{"formula": "A-type lanthanum oxide", "case": "substitutional Ni on the La site, charge -1, spin 1, about C3v symmetry, nucleus: O with 5 La at 2.41 to 2.81 Å, 3.56 Å from the atom with the most spin, mean of 3 alike", "xc": "r²SCAN on HSE06 geometries", "eQV_zz/h at the ¹⁷O nucleus [MHz]": 1.22, "spin-up minus spin-down electron count in the atom's Voronoi cell [electrons]": 0.004}